Simulation summary

* Hf(OtBu)4 adsorbed on Si0.5Ge0.5(100)-(2×1), with one H on each dimer atom, non-dissociative adsorption, θ = 0.41 nm⁻²: r2SCAN+rVV10 (remark: one random arrangement of the alloy) net Bader charge of the adsorbate -0.03 e, ΔE_vac on adsorption -0.37 eV
* clean (110) surface of molybdenum, surface Mo atom (bonded to 10 Mo, and to N of the adsorbate; 0.1 Å above the adsorbate-free surface's top heavy atom) beside intact adsorbed SiH3(NMe2), adsorption density 0.89 nm⁻²: PBEsol ΔSCF on r2SCAN+rVV10 geometries (remark: its lab check passed, but had no case like this; at best metastable, as a reacted form is lower) binding energy of the Mo 3d5/2 photoemission line (zero at the Fermi level, calibrated using one measured line) 227.83 eV, Mo 3d5/2 BE shift from the substrate signal -0.07 eV
* h-BN (P63/mmc), Al on B's site next to B on N's site, at the measured lattice, charge +3, spin 1/2, about Cs symmetry, nucleus: N with 3 B at 1.52 Å and 1 Al at 1.98 Å, 4.0 Å from the atom with the most spin: HSE06 hybrid DFT smallest-magnitude principal value of the ¹⁴N hyperfine tensor 9.02 MHz, ¹⁴N principal hyperfine coupling constant (middle by magnitude) 9.12 MHz, A(¹⁴N) principal value (largest in magnitude) 12.3 MHz, core-polarization contribution to the ¹⁴N isotropic hyperfine coupling constant -0.83 MHz
* aluminum nitride (AlN), S–Si defect pair (S_N–Si_Al), charge 0, atom: Al with 3 N at 1.85 to 1.86 Å and 1 S at 2.24 Å, 2.2 Å from the defect: r2SCAN meta-GGA net Bader charge on Al in the ground state 2.38 e, change in Al Bader charge relative to the perfect crystal -0.02 e
* rutile GeO2 (P42/mnm) with a 2.08% Zr fraction on the Ge sublattice (7.5×10²⁰ cm⁻³), periodic charge-neutral doping, pristine r2SCAN lattice constants, SOC not included: LAK on r2SCAN geometries (remark: not checked against measurements) conduction electron group velocity as a fraction of the undoped band's at the filling level for one electron per dopant atom, corrected for folding by the dopant superlattice 0.98, fraction of spectral weight remaining in the unfolded conduction band at the one-electron-per-dopant filling level 96 %, Zr-derived fraction of the conduction band (CB) at the nominal Fermi level for one electron per impurity 0.3 %, contribution of the replaced host atom to the conduction band before doping, at the Fermi level for one electron per dopant 1.2 %
* the reaction Al(C2H5)3* → Al(C2H5)2* + C2H5* on Al/Ni-terminated NiAl(110) precovered with 1.2 iPr-dad per nm², 1.64 nm² cell, iPr-dad: 1,4-diisopropyl-1,4-diazabutadiene: harmonic transition-state theory on optB88-vdW//rev-vdW-DF2 (remark: the same calculation in rev-vdW-DF2 missed its lab check on clean surfaces' barriers; no saddle, and the path may rise further; may be too fast, as any rise to the separated fragments isn't counted) log10 of the rate constant of the forward reaction in s⁻¹ at 200 °C 12.5, log10 of the rate constant of the forward reaction in s⁻¹ at 300 °C 12.6, log10 of the rate constant of the forward reaction in s⁻¹ at 400 °C 12.8, log₁₀ of the reaction probability per gas-surface collision at 300 °C, without blocking by the layer 0.0
* amorphous In-Zn oxide (In:Zn = 2:1), Zn atom (bonded to 4 O; 2.48 Å from the defect) at interstitial H (charge +1; as a hydroxyl; nearest metals Zn at 2.5 Å, In at 2.6 Å, In at 2.6 Å, Zn at 2.7 Å and In at 2.8 Å): HSE06 on r2SCAN geometries (remark: such values missed their lab check; a learned potential made the glass) ⁶⁷Zn quadrupole coupling C_Q (eQV_zz/h) 23.8 MHz
* SiC (F-43m), V on Si's site at the C core of the 30° Shockley partial, Burgers vector 1/6⟨112⟩, line along ⟨110⟩, glide plane (111), core structure: glide set, with its core atoms paired along the line, one defect per 12.3 Å of line: r2SCAN meta-GGA (remark: this method missed its lab check in Si) segregation energy to the dislocation with E_F at VBM + 0.49 eV, sign chosen so that positive means attraction 0.43 eV, segregation energy to the dislocation with E_F at VBM + 1.72 eV, sign chosen so that positive means attraction 0.79 eV
* β-Si3N4(0001) with mixed NH2 (6.0 per nm²) and NH (6.0 per nm²) termination, reaction N-SiH2(NEt2)* + NH2 → N-SiH(NH2)(NEt2)* + H (ligand's substitution by a radical; following N-H* + SiH2(NEt2)2 → N-SiH2(NEt2)* + HNEt2; the grafted Si is bonded to one NH of the surface), 1.50 nm² supercell: r2SCAN+rVV10 (remark: not checked against measurements) energy of reaction between isolated reactants and isolated products -0.69 eV, energy of reaction from isolated reactants to adsorbed products, before any product desorbs -0.87 eV, desorption energy of the volatile product 0.17 eV
* aqueous-phase hydrolysis of the Ti-O linkage by H3O⁺ in the Ti(OH)3-OTi(OH)3 cluster representing TiO2, hydrolysis reaction, 3 additional explicit waters, etchant concentration 1 mol/L: ωB97M-V/SMD//B3LYP-D4 (remark: this method missed its lab check; the change with temperature is unreliable; the metal has fewer neighbors than in many solids, so may react far more easily than its film; the metal may hold too few waters; ωB97M-V's barriers on metals are below measured ones; forms with a further bridge, which can be much lower, were left out) activation free energy at 80 °C (largest rise from the reactants or any earlier minimum) 40.4 kJ mol⁻¹, log10(k_Eyring/s⁻¹) per bond at 80 °C with 1 mol/L etchant 6.9, activation free energy at 160 °C (largest rise from the reactants or any earlier minimum) 52.9 kJ mol⁻¹, log10(k_Eyring/s⁻¹) per bond at 160 °C with 1 mol/L etchant 6.6
* a bilayer of SnSSe (S-Sn-Se from the bottom) on GaSe in AbbA CbA stacking, sites lettered from the bottom, anions in capitals, strained to a common lattice: r2SCAN+rVV10 (remark: not checked against measurements) vacuum-aligned VBM (upper-side vacuum as zero, at 0.21 of the Γ-to-K path) -5.755 eV, contribution of layer 1 from the bottom to the valence band maximum 91 %, contribution of layer 2 from the bottom to the valence band maximum 9 %, E_CBM(M) − E_vac (top side) -5.082 eV, projected weight of the lowest-energy conduction band state on layer 1 from the bottom 3 %, projected weight of the lowest-energy conduction band state on layer 2 from the bottom 97 %
* bare Ge(100), with buckled dimers (p(2×2)), reaction Sn(NMe2)4 → Sn(NMe2)3* + NMe2* (dissociative adsorption), 1.28 nm² cell: r2SCAN+rVV10 d_Sn-Ge (new bond, final state) 2.62 Å, d_N-Ge (new bond, final state) 1.87 Å
* diamond (carbon), Pt on a lattice site (Pt_C), net spin moment: 0 μB for charge 0, 1 μB for charge -1, metastable defect configuration for charge -1: HISS (remark: the spin is unsure; such values missed their lab check) structural relaxation energy of the q = 0 state from the atomic positions of the q = -1 state 0.17 eV, mean number of phonons emitted (Huang–Rhys factor) on relaxing in charge state 0 from the charge -1 geometry 4.1, effective phonon energy ħΩ in charge state 0, along the 0/-1 configuration coordinate 41 meV, structural relaxation energy of the q = -1 state from the atomic positions of the q = 0 state 0.15 eV, mean number of phonons emitted (Huang–Rhys factor) on relaxing in charge state -1 from the charge 0 geometry 3.9, effective phonon energy ħΩ in charge state -1, along the 0/-1 configuration coordinate 39 meV
* Cu (Fm-3m), cleavage through a sheet of Ru on Cu sites in the (111) plane, 18.09 Ru per nm² or 1 per primitive cell of the plane, neutral cell, cut between atomic planes 2.06 Å apart, with Ru on the relaxed surface after cleaving: r2SCAN meta-GGA workfunction (of the face with Ru) 5.6 eV
* shorted FeCAP made of (001)-oriented Pca21 Hf0.5Zr0.5O2 and W(110) electrodes, 8 cation planes thick, ordered alloy, bcc W strained to fit the film, abrupt single-domain model, polarization counted from cubic fluorite, polarized from bottom to top, with one added O atom in the bottom electrode, one per 79 Å², neutral cell, planes counted from the interface that the polarization points away from: r2SCAN+rVV10 (remark: not checked against measurements; the added atom left the layer that it was put in) energy shift of the bands in cation layer 7 upon defect formation (E_F set to zero) 0.01 eV, energy shift of the bands in cation layer 8 upon defect formation (E_F set to zero) 0.01 eV
* V2N (P-31m), B migration by the interstitial mechanism, in the fastest direction, within the (001) plane, under 1 bar each of B2H6 and H2, as if the solution stayed dilute and no compound formed: RPBE + harmonic transition-state theory on rescaled r2SCAN geometries and vibrations (remark: not checked against measurements; the lowest interstitial has a host atom off its site, which may take a high barrier to reach; in the undisturbed crystal it would dissolve less, bind to vacancies more strongly and perhaps move faster; one saddle of the network is mostly a move of host atoms, with an assumed prefactor; beyond the dilute limit, so only a formal value) log10 permeability in atoms/(m·s) at 400 °C 5.6, log10 permeability in atoms/(m·s) at 800 °C 13.8